| compound | symmetry | system | functional | remark | result |
|---|---|---|---|---|---|
| Mg6RhIn2 | P-62m | - | PBEsol+DMFT | - | largest lasting moment of a d shell in the paramagnet 0.027 μB; largest instantaneous moment of a d shell 0.916 μB; mass enhancement of the quasiparticles 1.012 |
| monoclinic ordered Sc$_{2}$P$_{0.5}$As$_{0.5}$Bi | #10 | at 1 gigapascals | LDA | - | density of states within about 0.2 eV of the Fermi level 0.323 states/eV per atom |
| monoclinic CoGaK$_{2}$O$_{4}$ | #6 | - | HSE06 | - | density 3.149 g/cm³; mean distance to the nearest neighbour 2.044 Å; lattice constant a 5.500 Å; lattice constant b 4.306 Å; lattice constant c 12.06 Å; mean distance from the Ga site to its 4 nearest neighbours 1.879 Å |
| BaCa2I2Br4 | C2 | - | PET-MAD-S 1.6 (machine-learned potential) | - | transverse speed of sound in a polycrystal 1.289 km/s; elastic Debye temperature 127.0 K |
| monoclinic K$_{3}$Sc$_{3}$Se$_{5}$Te | #8 | - | r2SCAN | - | hole mass (harmonic mean over directions) 0.408 m_e; highest zone-centre vibration of the computed cell 272.5 cm⁻¹; energy of mixing from KScSe2 and KScTe2 in the R-3m structure 11.43 meV/atom |
| cubic LiRhSnZr | #216 | - | WC | - | hole mass (harmonic mean over directions) 0.951 m_e |
| orthorhombic Al$_{3}$GaN$_{3}$P | #38 | -1.5% [010] uniaxial strain, lateral dimensions fixed | r2SCANh | - | calculated band gap 0.57 eV |
| RbKLi2Se2 | P4mm | -1.5% biaxial strain in the (110) plane | r2SCAN | - | calculated smallest direct gap 3.164 eV |
| orthorhombic ClI$_{2}$Rb$_{3}$ | #63 | - | optB88-vdW | - | calculated band gap 3.66 eV |
| tetragonal ordered ScMg$_{0.5}$Zn$_{0.5}$ | #123 | - | vdW-DF3-opt1 | - | density of states within about 0.2 eV of the Fermi level 1.040 states/eV per atom |
| tetragonal AlGeMn$_{2}$ | #107 | uniaxial [110] strain of +1% | r2SCAN+rVV10 | doubtful: the average over energy may be far from the value at the Fermi level itself, and can even change the other way | density of states within about 0.2 eV of the Fermi level 0.587 states/eV per atom |
| trigonal MoNbS$_{3}$Se | #156 | uniaxial [11$\bar{2}$0] strain of -1.5% | r2SCAN+D3(BJ) | without LO-TO splitting | highest zone-center phonon frequency 430 cm⁻¹ |